Simulation summary

Compound & Symmetry & Case & Method & Remark & Spin polarisation near the Fermi level [%] \\
\hline
Ti3CrRu4 & P4/mmm & (110) surface, 6.4 Å film & r²SCAN & doubtful & 14.05 \\